harmonic transition-state theory on optB88-vdW//rev-vdW-DF2 predicts that the reaction AlH(CH3)2* → AlH(CH3)* + CH3* on Al/Ni-terminated NiAl(110) precovered with 3.2 CH2CHCH2 per nm² (0.94 nm² cell) (remark: the same calculation in rev-vdW-DF2 missed its lab check on clean surfaces' barriers; the saddle has no imaginary mode on a rigid slab) has a log10 of the forward rate constant in s⁻¹ (200 °C) of 9.0, a log10 of the forward rate constant in s⁻¹ (300 °C) of 9.7, a log10 of the forward rate constant in s⁻¹ (400 °C) of 10.2, a log10 of the backward rate constant in s⁻¹ (300 °C, per site at unit coverages) of 10.4 and a log10 of the reaction probability per collision from the gas (300 °C, if the layer doesn't block it) of 0.0.
r2SCAN+rVV10 gives one NO molecule in SiO2 glass of ordinary density modelled by the bond-switching method (at one cell's bottleneck, in a ring of 9 Si and 9 O atoms, centred 2.1 Å from the nearest atom of the undisturbed glass, closest contact N to O 2.42 Å, at the transition state) (remark: the glass is a bond-switching model; the search can miss sites where the gas takes an electron or reacts) a harmonic wavenumber of the guest with the glass held still (highest mode) of 1950 cm-1, a harmonic wavenumber of the guest with the glass held still (2nd highest mode) of 320 cm-1, a harmonic wavenumber of the guest with the glass held still (3rd highest mode) of 270 cm-1, a harmonic wavenumber of the guest with the glass held still (4th highest mode) of 160 cm-1 and a harmonic wavenumber of the guest with the glass held still (5th highest mode) of 110 cm-1.
PBE0-D3(BJ) on r2SCAN+rVV10 geometries predicts that the reaction B-N + HBr → B-Br + H-N of one molecule with one B-N bond in a-SiBCN (8 at.% H, Si28B24N54C8H10 supercell) (avg. over 2 typical bond sites) (remark: barely checked against measurements; the glass is a bond-switching model; this glass's gap and easiest reactions may be those of defects; probably about 0.2 eV too low, to judge by coupled cluster on molecules; many such bonds gave no path; the molecule may have easier ways to react; at some sites the attacked bond doesn't fully break) has a transition-state energy (relative to the free gas and the empty glass) of 2.02 eV and an activation barrier (from the molecule's lowest state beside the bond) of 1.51 eV.
r2SCAN gives C at the Mo(110)/β-Si3N4(0001) coincidence interface (A = 1.05 nm² per solute, coincidence lattice of 15:2 surface meshes, azimuthal rotation 19.5°, Si3N4 strained by 3.6% and 1.5%) (remark: this method missed its lab check; an idealized interface, with no sites tried inside the Si3N4; a lower structure may exist; the fracture surfaces are metastable) a Rice-Wang change in the work of separation per solute atom (negative if embrittling) (solute on the Mo fracture surface) of 0.19 eV.
r2SCAN ΔSCF on r2SCAN+rVV10 geometries predicts that a surface O atom (bonded to H and Ge, and to In of the adsorbate; 1.1 Å below the adsorbate-free surface's top heavy atom) beside reacted InMe3 (split into C2H6In (on O) and CH3 (on Ge)) on OH/H-terminated Ge(100)-(2×1) (one of each per dimer, all OH on the same side of the dimer row) (coverage = 0.78/nm2) (remark: its lab check passed, but had no case like this; other products may be lower) has a core-level O 1s binding energy (from the vacuum level of the adsorbate-free surface, calibrated to one measured line) of 535.60 eV.
HSE06 predicts that a Si vacancy near the interface of Si3N4 on Si(001) (2.5 Å into the Si from interface 1, at a site bonded to 4 Si) (remark: one site in one model; the carrier is trapped on other atoms nearby; its rebonding leaves an atom further out short of a bond) has a net spin moment (charge state +1) of 1 μB, a shortest distance across the vacancy, Si-Si (charge state +1) of 2.50 Å and a largest Hirshfeld spin of one atom, on Si (charge state +1) of 0.56 μB.
PBEsol on HSE06 geometries predicts that a nearest-neighbor Y(Ti)–H(i) pair in anatase titanium(IV) oxide [I41/amd, No. 141] (charge +1, spin 1/2, about Cs symmetry, nucleus: Y with 6 O at 2.14 to 2.34 Å, part of the defect, 2.34 Å from the atom with the most spin) (remark: a lower, rearranged state exists) has a net spin on the atom (in its Voronoi cell) of -0.001 electrons.
RPBE gives a single Rh adatom at a B step (with a triangular microfacet) of Ir(111) (remark: the same calculation in r2SCAN+rVV10 missed its lab check on metal adatoms) an adsorption energy at the step's foot, from the free atom (negative if bound) of -4.820 eV.
harmonic transition-state theory on r2SCAN+rVV10//rev-vdW-DF2 gives the decomposition of surface-bound H2O to surface-bound OH and H on Mo(321) with 3.0 coadsorbed (CH3)3CN per nm² (in-plane cell area 1.67 nm²) (remark: the same calculation in rev-vdW-DF2 missed its lab check on clean surfaces' barriers; the layer has a lower arrangement that the search missed; counts from the reactant's rearranged layer; the top may be too high, as its layer is in a higher form than the reactant's; the search may have missed a lower arrangement of the layer; any barrier to entering the layer is left out) a log10 of the reaction probability per collision from the gas (300 °C, if the layer doesn't block it) of 0.0.
r2SCAN molecular dynamics predicts that the recoil ejection of HfF from the surface of fluorinated monoclinic HfO2(-111), with 18.3 F per nm² (kick along the outward normal to the group HfF as a whole, which has 4 Hf-O and 4 Hf-F bonds to the surface and whose Hf lies 2.02 Å below the highest atom, 1.31 nm² cell at 0 K, one trajectory after a recoil of 12.42 eV) (remark: may be off, as the trajectory didn't conserve energy well) has a gain in potential energy (at 15.71 fs) of 0.80 eV, a gain in potential energy (at 32.27 fs) of 1.42 eV, a gain in potential energy (at 47.99 fs) of 2.41 eV, a gain in potential energy (at 67.23 fs) of 3.68 eV, a gain in potential energy (at 85.19 fs) of 4.97 eV and a gain in potential energy (at 109.19 fs) of 5.78 eV.
HSE06 predicts that a nearest-neighbor Mg(Al)–v(Al) pair in w-aluminium nitride (charge 0, spin 1, about Cs symmetry, nucleus: N with 3 Al at 1.89 to 1.90 Å, with the most spin) (remark: the ground state is unsure; may be spin-contaminated) has a principal ¹⁴N hyperfine value (smallest in size) of -5.87 MHz, a principal ¹⁴N hyperfine value (middle in size) of -6.11 MHz, a principal ¹⁴N hyperfine value (largest in size) of 50.9 MHz and a core-polarization part of the isotropic ¹⁴N hyperfine coupling of -18.8 MHz.
r2SCAN predicts that the point defect Rh(i) in pentatitanium trisilicide (Ti5Si3) [P63/mcm, No. 193] (remark: not checked against measurements) has a solution energy (against bulk Rh) of 0.26 eV.
RPBE gives one adsorbed Os atom on an Au(100) substrate (remark: the same calculation in r2SCAN+rVV10 missed its lab check on barriers; the adatom is metastable, as it's lower once it enters or rearranges the surface) a hopping diffusion barrier in the easiest direction of 1.447 eV and a barrier for exchange with a surface atom of 0.035 eV.
transition-state theory with Eckart tunneling on r2SCAN-D4//ωB97X-D3(BJ) gives the gas-phase ligand exchange AlF3 + Si(CH3)3(N(CH3)2) → Al(N(CH3)2)F2 + SiF(CH3)3 (remark: not checked against measurements; overstated, as the saddle lies below the reactants; the pair may be trapped as a complex) a log10 of the rate constant in cm³ molecule⁻¹ s⁻¹ (100 °C, high-pressure limit) of -9.6, a log10 of the rate constant in cm³ molecule⁻¹ s⁻¹ (200 °C, high-pressure limit) of -10.2, a log10 of the rate constant in cm³ molecule⁻¹ s⁻¹ (300 °C, high-pressure limit) of -11.1 and a log10 of the rate constant in cm³ molecule⁻¹ s⁻¹ (400 °C, high-pressure limit) of -11.8.
r2SCAN gives a nearest-neighbor Ca(Ga)–v(O) pair in beta-gallium sesquioxide (charge -1, on the O site with 3 Ga at 1.84 to 1.94 Å and the Ga site with 6 O at 1.94 to 2.07 Å, atom: Ca with 5 O at 2.20 to 2.29 Å, part of the defect) (remark: the vacancy's electrons may be shared out unevenly) a Bader charge of Ca (ground state) of 1.53 e.
rev-vdW-DF2 predicts that Co(CO)2(NO)* → Co(CO)(NO)* + CO* on Co/Si-terminated CoSi2(110) (remark: the saddle has no imaginary mode on a rigid slab) has a Co-C distance in the transition state (breaking bond) of 1.98 Å, a net Bader charge on the adsorbate in the transition state of -1.74 e and a zero-point correction to the forward barrier of -0.01 eV.
r2SCAN+rVV10 predicts that a shorted capacitor of polar (Pca21) Hf0.5Zr0.5O2 (001) between Ta-ended TaN(111) electrodes (8 cation planes thick, ordered alloy, rock-salt TaN strained to fit the film, abrupt single-domain model, polarization counted from cubic fluorite, with 1 O added for each outermost cation at its top interface, polarized away from the top interface) (remark: not checked against measurements; an electrode reconstructed in the reference capacitor; includes any change in the interface's reconstruction) has an energy change from the stoichiometric interface (relative to O2 at 0 K, uncorrected) of -5.11 eV per O added.
r2SCAN predicts that a metal with a share of the trapped electrons at interstitial H (charge -1; with two electrons trapped on metals) in InGaZnO4 (amorphous, quench rate = 3 K/ps) (remark: such values missed their lab check, which had only other elements; a learned potential made the glass; most sites may ionize in a larger cell; some sites aren't minima in HSE06; most sites include a lasting rearrangement of the glass; most sites are probably less stable than at charge +1) has a size of the quadrupole coupling C_Q of ¹¹⁵In (mean over the 7 sites where it's bonded to 5 O) of 218 MHz.
rev-vdW-DF2 gives gaseous Ti2(C8H14NO2)2(OiPr)6 in the saturated vapor over solid Ti2(C8H14NO2)2(OiPr)6 (C8H14NO2 has SMILES COCCN=C(C)C=C(C)[O-]) (molecular solid of P-1 symmetry, primitive cell containing 1 formula unit, packing assumed from the corresponding zirconium compound) (remark: this method missed its lab check on differences between like compounds; melting and decomposition are ignored; this method overstates metal-organics' vapor pressures, on average over tenfold; a very soft mode may overstate the entropy and pressure; this functional's sublimation energies depend on the pseudopotentials) a mole fraction (at the temperature where the vapor pressure is 1 Torr) of 3.2e-10.
transition-state theory with Eckart tunneling on r2SCAN-D4//ωB97X-D3(BJ) gives the gas-phase protolysis In(CH3)3 + HBr → In(CH3)2Br + CH4 (remark: the same calculation in ωB97M-V missed its lab check on rates) a log10 of the rate constant in cm³ molecule⁻¹ s⁻¹ (100 °C, high-pressure limit) of -11.7, a log10 of the rate constant in cm³ molecule⁻¹ s⁻¹ (200 °C, high-pressure limit) of -12.0, a log10 of the rate constant in cm³ molecule⁻¹ s⁻¹ (300 °C, high-pressure limit) of -12.2 and a log10 of the rate constant in cm³ molecule⁻¹ s⁻¹ (400 °C, high-pressure limit) of -12.3.
HSE06-D3(BJ)//r2SCAN+rVV10 gives the reaction YBr* + 2 F* → Y vacancy + YF2Br(g) at a top Y atom (originally bonded to 8 F) on YF3 surface with (010) orientation (surface area of 1.66 nm² per cell) (remark: not checked against measurements) a desorption energy of the etch product of 5.92 eV.
PBEsol on HSE06 geometries predicts that the point defect Pd(Si) in β-trisilicon tetranitride (charge -3, spin 1/2, about C1 symmetry, nucleus: Si with 4 N at 1.65 to 1.77 Å, 3.22 Å from the atom with the most spin) (remark: the isotropic part lacks core polarization) has an isotropic ²⁹Si hyperfine coupling a of 5.76 MHz and an axial ²⁹Si hyperfine coupling b (A∥ = a + 2b) of -1.33 MHz.
rev-vdW-DF2 gives the band of the symmetric C-H stretch of CH3 bonded to Si (3 modes per cell) at the reacting site after the step SiMe3Cl → SiMe3* + Cl* on TiN(100), clean surface (in-plane cell area of 1.2 nm²) (remark: the product may have lower forms) a mean length of the stretching bonds of 1.108 Å.
rev-vdW-DF2 predicts that Al(acac)(CH₃)₂ adsorbed on Ni₂Al₃(10-11) with Al termination (acac: acetylacetonate) (remark: this method missed its lab check on binding energies) has a harmonic free energy of adsorption at 10 Pa (200 °C) of -1.14 eV, a harmonic free energy of adsorption at 10 Pa (300 °C) of -0.80 eV and a harmonic free energy of adsorption at 10 Pa (400 °C) of -0.47 eV.
HSE06 predicts that interstitial N near the interface of HfO2/SiO2 on Si(001) (model 2) (0.3 Å into the amorphous SiO2 from interface 3, the second interface of SiO2 with HfO2, bonded to 1 Hf + 1 O + 1 Si at charge 0, bonded to 1 O + 2 Si at charge -1, Fermi level at the VBM of Si, against N2 molecules) (remark: one site in one model; not checked against measurements) has a formation energy (charge 0) of 3.36 eV.
harmonic transition-state theory on r2SCAN+rVV10//rev-vdW-DF2 gives the reaction Ru(C6H6)(chd)* → Ru(cyclo[CH2CHCHCHCHCH])(C6H6)* + H* on Al-terminated RuAl(100) precovered with 4.3 C2H5 per nm² (1.61 nm² cell, chd: 1,3-cyclohexadiene) (remark: the same calculation in rev-vdW-DF2 missed its lab check on clean surfaces' barriers; may be too fast, as any rise to the separated fragments isn't counted) a log10 of the forward rate constant in s⁻¹ (200 °C) of 2.0, a log10 of the forward rate constant in s⁻¹ (300 °C) of 3.9, a log10 of the forward rate constant in s⁻¹ (400 °C) of 5.1 and a log10 of the reaction probability per collision from the gas (300 °C, if the layer doesn't block it) of -8.4.
rev-vdW-DF2 predicts that Ru/Si-terminated CsCl-type RuSi(110) precovered with 14.4 Si per nm², with SiHCl3 adsorbed (in-plane cell area 0.97 nm²) (remark: this method missed its lab check on clean surfaces; an adsorbed state may be short-lived; it may split as it lands; it binds differently on the clean surface) has a change in adsorption energy from the clean surface (positive if weaker) of -0.02 eV.
r2SCAN ΔSCF on r2SCAN+rVV10 geometries predicts that an O atom (in C5H7O2; bonded to C, and to 3 La of the surface) of reacted acetylacetone (enol) (split into C5H7O2 (on La) and H (on O)) on bare hexagonal La2O3(0001) (coverage 0.83 per nm²) (remark: its lab check passed, but had no case like this; the substrate's O line converged slowly; other products may be lower; a little less sure, as it converged slowly) has a core-level O 1s binding-energy shift (relative to the substrate's own line) of 3.01 eV and a final-state (screening) part of the O 1s shift (relative to the substrate's own line) of 0.98 eV.
HSE06 on r2SCAN geometries gives a Ga atom (bonded to 4 O; 3.04 Å from the defect) at interstitial H (charge -1; as H on metal; nearest metals Ga at 1.6 Å, Zn at 1.9 Å, Ga at 3.0 Å, Ga at 3.3 Å and Ga at 3.6 Å) in amorphous Ga-Zn oxide (Ga:Zn = 2:1) (remark: such values missed their lab check; a learned potential made the glass; usually not the lowest form at this charge; includes a lasting rearrangement of the glass) a quadrupole coupling C_Q of ⁷¹Ga of -13.2 MHz.
r2SCAN predicts that migration of the magnesium interstitial in Ta4N5 [I4/m, No. 87] has a Bader charge of Mg (in the lowest state) of 1.72 e, a magnetic moment of Mg (in the lowest state) of 0 μB, a relaxation volume (in the lowest state) of 4.8 Å³ and a shortest Mg-N distance (in the lowest state) of 2.13 Å.
optB86b-vdW on r2SCAN geometries gives vacancy-mediated lanthanum diffusion in molybdenum monophosphide (MoP) [P-6m2, No. 187] (Mo-site substitutional–vacancy pair, vacancy also on the Mo site) (remark: not checked against measurements; a structure wasn't relaxed in its final electronic state) a solute-vacancy binding energy (positive if they attract) of 0.49 eV.
r2SCAN+rVV10 predicts that the reaction Si-Si + NH3 → Si-NH2 + H-Si of one molecule with one Si-Si bond in amorphous SiO_x (x = 1.75) in a supercell of composition Si40O70 (at a 2.31 Å bond chosen as representative, where the Si under attack is bound to 3 O and 1 Si and the departing Si to 3 O and 1 Si, the latter's back bonds at 104°, 112° and 113° to the bond) (remark: this method missed its lab check on reaction energies; the glass is a bond-switching model) has a reaction energy (from the free gas and the empty glass, negative if favourable) of 0.42 eV.